DFT results

HISS gives the (001) facet of pyrite-type GeN₂ (11.7 Å thick layer) a calculated energy gap of 2.96 eV.
HSE06 gives monoclinic platinum palladium phosphide PtPd₃P (C2/m) a calculated energy gap of 0.00 eV.
HISS+SOC predicts that the (100) surface of CaPtAuAl2 (P4/nmm) (8.6 Å film) has a calculated energy gap of 0.00 eV.
PBEsol predicts that beta-quartz germanium oxide (remark: doubtful) has a calculated energy gap of 3.21 eV. In experiments on GeO2 (rutile, P42/mnm), the band gap is 4.68 eV.
PBEsol predicts that trigonal strontium lead telluride SrPb₅Te₆ (P3̄1m) has a calculated energy gap of 0.00 eV.
HSE06 predicts that Ta2Nb5Co6 (R-3m) has a calculated energy gap of 0.00 eV.
r2SCAN+rVV10 predicts that monoclinic Cu₂CdGeS₃Se (Cm) has a calculated energy gap of 0.64 eV.
PBEsol+D3(BJ) gives the (112̄0) facet of trigonal ordered Cd₀.₇₅Zn₀.₂₅S₀.₅Te₀.₅ (P3m1) (10.7 Å thick layer) a calculated energy gap of 1.30 eV.
sX-LDA predicts that a (101)-oriented film of BaCaAsF (thickness t ≈ 8 Å (ordered-cell indices)) has a calculated energy gap of 1.55 eV.
LDA+SOC gives a (0001)-oriented film of Pt-Zn compound Pt₃Zn₂ (~11 Å slab cut parallel to {111} of the cubic parent structure, with Ni occupying the outermost Pt sites) a calculated energy gap of 0.00 eV.
LDA gives Co3PtNi2 (C2/m) a calculated energy gap of 0.00 eV.
PBEsol+DMFT predicts that a (0001) film of Cr3N2 (about 7 Å thick, with O for the outermost N) has a calculated energy gap of 0.00 eV.